Relaxed structures from a DFT study of the ligand transfer F* + HCl → Cl* + HF, which hands Cl to a top Ga atom (originally bonded to 5 F) on GaF3(01-12) at its fivefold site

They can include metastable forms and reference structures, such as a clean host or a free molecule. Learned potentials proposed many of the starting structures, and made any amorphous part.

A slab (ClF144Ga48H), relaxed in r2SCAN+rVV10 with the first 56 atoms held:
194
Lattice="14.2072 0 0 0.9766 14.1736 0 0 0 25" pbc="T T F"
F 6.819 0.623 6
F 13.922 0.623 6
F 3.511 4.167 6.001
F 10.614 4.166 6
F 7.306 7.71 6
F 14.411 7.71 6.001
F 3.999 11.253 6.001
F 11.103 11.253 6
F 2.131 0.551 7.268
F 9.235 0.551 7.268
F 4.355 1.89 7.332
F 11.459 1.89 7.331
F 5.927 4.095 7.269
F 13.031 4.095 7.268
F 1.047 5.433 7.332
F 8.151 5.433 7.331
F 2.62 7.638 7.269
F 9.723 7.638 7.268
F 4.843 8.977 7.332
F 11.947 8.977 7.331
F 6.415 11.182 7.269
F 13.519 11.181 7.268
F 1.536 12.52 7.332
F 8.639 12.52 7.331
Ga 0.254 0.226 7.605
Ga 7.357 0.226 7.605
Ga 4.05 3.77 7.606
Ga 11.153 3.77 7.605
Ga 0.742 7.313 7.606
Ga 7.846 7.313 7.605
Ga 4.538 10.857 7.606
Ga 11.642 10.857 7.605
Ga 3.792 0.278 8.02
Ga 10.896 0.278 8.02
Ga 0.484 3.821 8.02
Ga 7.588 3.821 8.02
Ga 4.28 7.365 8.02
Ga 11.384 7.365 8.02
Ga 0.973 10.908 8.02
Ga 8.076 10.908 8.02
F 7.137 2.047 8.249
F 14.241 2.047 8.249
F 2.252 3.317 8.225
F 9.355 3.317 8.225
F 3.829 5.591 8.25
F 10.933 5.591 8.249
F 6.048 6.86 8.226
F 13.151 6.86 8.225
F 7.626 9.134 8.249
F 14.729 9.134 8.25
F 2.74 10.403 8.226
F 9.844 10.403 8.225
F 4.318 12.678 8.249
F 11.421 12.678 8.249
F 6.536 13.947 8.225
F 13.639 13.947 8.225
F 4.572 3.448 9.467
F 11.672 3.442 9.465
F 1.269 6.983 9.459
F 8.367 6.987 9.465
F 5.063 10.533 9.463
F 12.14 10.557 9.495
F 1.754 14.08 9.466
F 8.854 14.082 9.467
F 3.421 0.881 9.71
F 10.525 0.868 9.715
F 7.217 4.422 9.711
F 14.324 4.414 9.716
F 3.91 7.965 9.711
F 10.991 7.969 9.699
F 7.716 11.516 9.709
F 14.816 11.509 9.71
F 11.906 5.776 10.847
F 13.362 7.962 10.842
F 5.769 0.892 10.861
F 12.873 0.885 10.859
F 1.016 2.243 10.886
F 8.118 2.246 10.877
F 2.462 4.429 10.868
F 9.566 4.432 10.867
F 4.812 5.787 10.873
F 6.261 7.974 10.864
F 1.519 9.32 10.863
F 8.605 9.329 10.866
F 2.956 11.515 10.852
F 10.065 11.525 10.916
F 5.301 12.875 10.872
F 12.405 12.866 10.918
Ga 0.468 0.463 11.219
Ga 7.573 0.468 11.221
Ga 4.266 4.011 11.218
Ga 11.369 4.005 11.218
Ga 0.962 7.552 11.206
Ga 8.065 7.555 11.215
Ga 4.756 11.098 11.215
Ga 11.867 11.092 11.29
Ga 11.616 7.55 11.443
Ga 4.028 0.473 11.48
Ga 11.131 0.469 11.488
Ga 0.721 4.014 11.494
Ga 7.823 4.017 11.482
Ga 4.517 7.559 11.48
Ga 1.216 11.095 11.479
Ga 8.311 11.107 11.477
F 2.22 0.052 11.826
F 9.318 0.058 11.835
F 3.735 2.303 11.842
F 10.833 2.303 11.839
F 6.015 3.599 11.832
F 13.115 3.599 11.833
F 0.425 5.847 11.835
F 7.529 5.846 11.839
F 2.708 7.134 11.826
F 9.81 7.137 11.831
F 4.224 9.386 11.839
F 11.314 9.359 11.833
F 13.63 10.641 11.813
F 6.501 10.679 11.815
F 0.919 12.924 11.837
F 8.007 12.936 11.838
F 0.104 1.101 12.985
F 7.202 1.113 12.989
F 11.005 4.649 12.996
F 3.903 4.652 12.987
F 0.584 8.185 12.976
F 7.714 8.191 12.992
F 4.391 11.735 12.983
F 11.576 11.664 13.082
F 4.565 0.135 13.237
F 11.68 0.163 13.239
F 8.364 3.679 13.24
F 12.144 7.133 13.187
F 5.069 7.217 13.232
F 1.774 10.741 13.224
F 8.823 10.748 13.225
F 1.247 3.697 13.258
F 12.414 9.443 14.32
F 13.38 4.596 14.445
F 2.982 8.121 14.408
F 13.906 11.633 14.42
F 6.758 11.665 14.432
F 2.052 13.065 14.444
F 2.478 1.021 14.459
F 9.578 1.044 14.452
F 4.86 2.442 14.476
F 11.967 2.455 14.495
F 6.274 4.573 14.463
F 1.559 5.987 14.488
F 8.644 5.987 14.461
F 5.361 9.524 14.477
F 9.13 13.078 14.467
F 10.08 8.077 14.589
Ga 0.676 0.68 14.672
Ga 7.783 0.7 14.676
Ga 4.472 4.237 14.674
Ga 11.586 4.249 14.683
Ga 1.191 7.79 14.655
Ga 8.245 7.775 14.687
Ga 4.963 11.324 14.673
Ga 12.129 11.265 14.85
Ga 11.913 7.746 14.993
Ga 4.28 0.675 15.097
Ga 11.382 0.67 15.101
Ga 0.964 4.226 15.145
Ga 8.076 4.221 15.094
Ga 4.766 7.766 15.088
Ga 1.466 11.311 15.082
Ga 8.555 11.312 15.075
F 13.737 7.333 15.337
F 10.364 10.825 15.305
F 13.244 0.234 15.377
F 6.137 0.254 15.375
F 0.51 2.362 15.415
F 7.624 2.379 15.438
F 2.828 3.777 15.363
F 9.944 3.832 15.386
F 4.303 5.914 15.428
F 6.609 7.311 15.388
F 1.015 9.446 15.436
F 8.082 9.445 15.429
F 3.322 10.859 15.354
F 4.805 12.997 15.436
F 11.886 13.023 15.411
F 11.449 5.953 15.463
F 12.571 10.625 16.626
F 3.925 1.246 16.702
F 11.025 1.26 16.699
F 7.747 4.801 16.702
F 4.376 8.335 16.685
F 11.737 8.459 16.674
H 12.197 9.653 16.744
F 1.176 11.897 16.693
F 8.186 11.852 16.688
Cl 0.535 4.855 17.143

A slab (ClF144Ga48H), relaxed in r2SCAN+rVV10 with the first 56 atoms held:
194
Lattice="14.2072 0 0 0.9766 14.1736 0 0 0 25" pbc="T T F"
F 6.819 0.623 6
F 13.922 0.623 6
F 3.511 4.167 6.001
F 10.614 4.166 6
F 7.306 7.71 6
F 14.411 7.71 6.001
F 3.999 11.253 6.001
F 11.103 11.253 6
F 2.131 0.551 7.268
F 9.235 0.551 7.268
F 4.355 1.89 7.332
F 11.459 1.89 7.331
F 5.927 4.095 7.269
F 13.031 4.095 7.268
F 1.047 5.433 7.332
F 8.151 5.433 7.331
F 2.62 7.638 7.269
F 9.723 7.638 7.268
F 4.843 8.977 7.332
F 11.947 8.977 7.331
F 6.415 11.182 7.269
F 13.519 11.181 7.268
F 1.536 12.52 7.332
F 8.639 12.52 7.331
Ga 0.254 0.226 7.605
Ga 7.357 0.226 7.605
Ga 4.05 3.77 7.606
Ga 11.153 3.77 7.605
Ga 0.742 7.313 7.606
Ga 7.846 7.313 7.605
Ga 4.538 10.857 7.606
Ga 11.642 10.857 7.605
Ga 3.792 0.278 8.02
Ga 10.896 0.278 8.02
Ga 0.484 3.821 8.02
Ga 7.588 3.821 8.02
Ga 4.28 7.365 8.02
Ga 11.384 7.365 8.02
Ga 0.973 10.908 8.02
Ga 8.076 10.908 8.02
F 7.137 2.047 8.249
F 14.241 2.047 8.249
F 2.252 3.317 8.225
F 9.355 3.317 8.225
F 3.829 5.591 8.25
F 10.933 5.591 8.249
F 6.048 6.86 8.226
F 13.151 6.86 8.225
F 7.626 9.134 8.249
F 14.729 9.134 8.25
F 2.74 10.403 8.226
F 9.844 10.403 8.225
F 4.318 12.678 8.249
F 11.421 12.678 8.249
F 6.536 13.947 8.225
F 13.639 13.947 8.225
F 4.575 3.442 9.463
F 11.676 3.445 9.464
F 1.242 7.009 9.492
F 8.371 6.99 9.463
F 5.062 10.535 9.465
F 12.162 10.536 9.467
F 1.753 14.073 9.462
F 8.856 14.078 9.466
F 3.419 0.879 9.71
F 10.521 0.879 9.71
F 7.218 4.421 9.711
F 14.314 4.417 9.709
F 3.915 7.966 9.71
F 11.024 7.97 9.711
F 7.705 11.51 9.71
F 14.807 11.5 9.713
F 5.77 0.886 10.86
F 12.871 0.887 10.857
F 1.014 2.235 10.863
F 8.119 2.243 10.875
F 2.464 4.418 10.856
F 9.569 4.429 10.862
F 4.826 5.778 10.866
F 11.915 5.786 10.87
F 6.263 7.973 10.853
F 13.372 7.979 10.914
F 1.502 9.32 10.912
F 8.608 9.331 10.872
F 2.95 11.514 10.855
F 10.052 11.521 10.86
F 5.298 12.873 10.874
F 12.4 12.875 10.874
Ga 0.468 0.462 11.212
Ga 7.573 0.467 11.218
Ga 4.27 4.009 11.212
Ga 11.373 4.011 11.215
Ga 8.064 7.555 11.215
Ga 4.752 11.094 11.218
Ga 11.856 11.098 11.221
Ga 0.967 7.545 11.281
Ga 4.026 0.471 11.478
Ga 11.129 0.474 11.478
Ga 0.72 4.005 11.472
Ga 7.825 4.016 11.48
Ga 4.523 7.553 11.478
Ga 11.62 7.562 11.48
Ga 1.206 11.098 11.482
Ga 8.311 11.103 11.48
F 2.217 0.053 11.827
F 9.321 0.055 11.83
F 3.737 2.3 11.839
F 10.836 2.302 11.837
F 6.016 3.592 11.828
F 13.117 3.59 11.831
F 0.422 5.82 11.848
F 7.532 5.844 11.84
F 2.729 7.102 11.815
F 9.809 7.136 11.818
F 4.226 9.383 11.837
F 11.316 9.392 11.84
F 6.503 10.683 11.825
F 13.601 10.686 11.832
F 0.909 12.932 11.831
F 8.017 12.933 11.84
F 0.098 1.104 12.981
F 7.208 1.104 12.989
F 3.896 4.644 12.981
F 11.013 4.647 12.988
F 7.698 8.19 12.984
F 4.392 11.737 12.985
F 11.484 11.742 12.988
F 0.667 8.117 13.075
F 4.568 0.137 13.235
F 11.665 0.132 13.236
F 1.247 3.628 13.228
F 8.369 3.675 13.235
F 5.08 7.204 13.225
F 12.134 7.21 13.232
F 1.756 10.782 13.228
F 8.847 10.763 13.237
F 2.48 1.033 14.443
F 6.284 4.579 14.431
F 1.521 5.912 14.446
F 3 8.104 14.409
F 10.063 8.116 14.443
F 13.86 11.683 14.443
F 2.054 13.07 14.443
F 9.581 1.02 14.47
F 4.871 2.443 14.479
F 11.957 2.439 14.459
F 13.386 4.541 14.52
F 8.661 5.981 14.484
F 5.359 9.53 14.452
F 12.436 9.537 14.476
F 6.763 11.66 14.455
F 9.138 13.07 14.475
Ga 0.683 0.68 14.661
Ga 7.777 0.692 14.679
Ga 4.488 4.241 14.663
Ga 11.561 4.23 14.679
Ga 8.265 7.781 14.676
Ga 4.961 11.321 14.675
Ga 12.064 11.333 14.675
Ga 1.222 7.753 14.836
Ga 4.281 0.676 15.092
Ga 11.388 0.674 15.094
Ga 0.989 4.194 15.078
Ga 8.074 4.22 15.092
Ga 4.769 7.77 15.079
Ga 11.862 7.768 15.082
Ga 1.459 11.316 15.082
Ga 8.562 11.304 15.097
F 13.683 7.306 15.329
F 6.133 0.243 15.377
F 13.248 0.243 15.363
F 0.524 2.359 15.436
F 7.613 2.37 15.429
F 2.839 3.765 15.354
F 9.923 3.771 15.377
F 4.31 5.906 15.433
F 11.405 5.9 15.433
F 6.624 7.319 15.361
F 0.966 9.509 15.391
F 8.107 9.454 15.436
F 3.319 10.869 15.366
F 10.418 10.883 15.372
F 4.799 13.002 15.427
F 11.904 13.006 15.445
F 3.909 1.249 16.693
F 11.063 1.267 16.698
F 7.706 4.773 16.699
F 1.722 7.311 16.692
F 11.497 8.308 16.697
F 4.462 8.351 16.69
F 1.131 11.925 16.68
F 8.206 11.871 16.702
H 1.346 6.424 16.973
Cl 0.643 4.783 17.184

A slab (ClF143Ga48), relaxed in r2SCAN+rVV10 with the first 56 atoms held:
192
Lattice="14.2072 0 0 0.9766 14.1736 0 0 0 25" pbc="T T F"
F 6.819 0.623 6
F 13.922 0.623 6
F 3.511 4.167 6.001
F 10.614 4.166 6
F 7.306 7.71 6
F 14.411 7.71 6.001
F 3.999 11.253 6.001
F 11.103 11.253 6
F 2.131 0.551 7.268
F 9.235 0.551 7.268
F 4.355 1.89 7.332
F 11.459 1.89 7.331
F 5.927 4.095 7.269
F 13.031 4.095 7.268
F 1.047 5.433 7.332
F 8.151 5.433 7.331
F 2.62 7.638 7.269
F 9.723 7.638 7.268
F 4.843 8.977 7.332
F 11.947 8.977 7.331
F 6.415 11.182 7.269
F 13.519 11.181 7.268
F 1.536 12.52 7.332
F 8.639 12.52 7.331
Ga 0.254 0.226 7.605
Ga 7.357 0.226 7.605
Ga 4.05 3.77 7.606
Ga 11.153 3.77 7.605
Ga 0.742 7.313 7.606
Ga 7.846 7.313 7.605
Ga 4.538 10.857 7.606
Ga 11.642 10.857 7.605
Ga 3.792 0.278 8.02
Ga 10.896 0.278 8.02
Ga 0.484 3.821 8.02
Ga 7.588 3.821 8.02
Ga 4.28 7.365 8.02
Ga 11.384 7.365 8.02
Ga 0.973 10.908 8.02
Ga 8.076 10.908 8.02
F 7.137 2.047 8.249
F 14.241 2.047 8.249
F 2.252 3.317 8.225
F 9.355 3.317 8.225
F 3.829 5.591 8.25
F 10.933 5.591 8.249
F 6.048 6.86 8.226
F 13.151 6.86 8.225
F 7.626 9.134 8.249
F 14.729 9.134 8.25
F 2.74 10.403 8.226
F 9.844 10.403 8.225
F 4.318 12.678 8.249
F 11.421 12.678 8.249
F 6.536 13.947 8.225
F 13.639 13.947 8.225
F 4.571 3.446 9.466
F 11.675 3.448 9.466
F 1.264 6.99 9.465
F 8.367 6.991 9.466
F 5.059 10.534 9.466
F 12.163 10.534 9.466
F 1.753 14.077 9.465
F 8.856 14.077 9.466
F 3.422 0.876 9.712
F 10.525 0.877 9.711
F 7.219 4.42 9.711
F 14.328 4.413 9.717
F 3.91 7.964 9.711
F 11.011 7.966 9.71
F 7.706 11.507 9.711
F 14.81 11.507 9.711
F 5.772 0.884 10.862
F 12.875 0.884 10.859
F 1.019 2.241 10.884
F 8.121 2.241 10.875
F 2.463 4.426 10.869
F 9.568 4.428 10.863
F 4.813 5.784 10.872
F 11.915 5.785 10.874
F 6.259 7.971 10.861
F 13.362 7.973 10.86
F 1.504 9.327 10.873
F 8.608 9.328 10.875
F 2.952 11.513 10.863
F 10.055 11.515 10.861
F 5.301 12.869 10.876
F 12.405 12.872 10.874
Ga 0.472 0.464 11.218
Ga 7.576 0.465 11.22
Ga 4.268 4.007 11.219
Ga 11.372 4.009 11.22
Ga 0.959 7.551 11.218
Ga 8.062 7.552 11.219
Ga 4.756 11.094 11.221
Ga 11.859 11.096 11.219
Ga 4.029 0.469 11.481
Ga 11.133 0.471 11.48
Ga 0.723 4.012 11.498
Ga 7.826 4.013 11.481
Ga 4.516 7.555 11.481
Ga 11.619 7.558 11.478
Ga 1.209 11.099 11.481
Ga 8.313 11.1 11.482
F 2.221 0.046 11.825
F 9.324 0.049 11.827
F 3.737 2.297 11.841
F 10.838 2.299 11.839
F 6.017 3.591 11.825
F 13.118 3.592 11.829
F 0.424 5.845 11.839
F 7.53 5.842 11.84
F 2.708 7.135 11.825
F 9.81 7.136 11.825
F 4.223 9.384 11.841
F 11.324 9.387 11.838
F 6.504 10.678 11.827
F 13.607 10.679 11.826
F 0.916 12.927 11.839
F 8.019 12.928 11.84
F 0.104 1.093 12.987
F 7.213 1.099 12.99
F 3.907 4.645 12.986
F 11.007 4.643 12.991
F 0.596 8.189 12.987
F 7.696 8.186 12.989
F 4.391 11.727 12.991
F 11.493 11.733 12.988
F 4.572 0.124 13.234
F 11.671 0.129 13.235
F 8.365 3.672 13.236
F 5.057 7.213 13.236
F 12.154 7.217 13.232
F 1.747 10.754 13.236
F 8.853 10.758 13.236
F 1.248 3.684 13.257
F 2.484 1.007 14.443
F 2.969 8.099 14.447
F 10.068 8.108 14.447
F 13.868 11.646 14.45
F 9.586 1.015 14.457
F 4.868 2.43 14.47
F 11.965 2.436 14.473
F 6.279 4.562 14.45
F 13.382 4.562 14.457
F 1.545 5.974 14.477
F 8.656 5.978 14.477
F 5.346 9.518 14.478
F 12.445 9.525 14.469
F 6.765 11.643 14.451
F 2.043 13.056 14.475
F 9.143 13.064 14.476
Ga 0.683 0.679 14.673
Ga 7.784 0.688 14.681
Ga 4.479 4.227 14.674
Ga 11.579 4.232 14.682
Ga 1.168 7.775 14.676
Ga 8.268 7.775 14.68
Ga 4.963 11.316 14.682
Ga 12.066 11.322 14.679
Ga 4.284 0.67 15.093
Ga 11.39 0.672 15.096
Ga 8.079 4.214 15.097
Ga 4.769 7.752 15.095
Ga 11.867 7.762 15.09
Ga 1.462 11.297 15.097
Ga 8.565 11.3 15.096
Ga 0.967 4.222 15.15
F 6.138 0.236 15.373
F 13.243 0.228 15.365
F 0.521 2.35 15.426
F 7.626 2.363 15.435
F 2.834 3.764 15.352
F 9.934 3.78 15.372
F 4.313 5.9 15.434
F 11.417 5.91 15.431
F 6.624 7.321 15.372
F 13.721 7.334 15.354
F 1.013 9.446 15.438
F 8.111 9.449 15.436
F 3.317 10.866 15.374
F 10.421 10.87 15.373
F 4.809 12.992 15.436
F 11.909 12.996 15.436
F 3.92 1.242 16.694
F 11.042 1.249 16.699
F 7.72 4.779 16.702
F 4.41 8.319 16.699
F 11.516 8.328 16.697
F 1.095 11.859 16.701
F 8.207 11.867 16.701
Cl 0.575 4.853 17.152
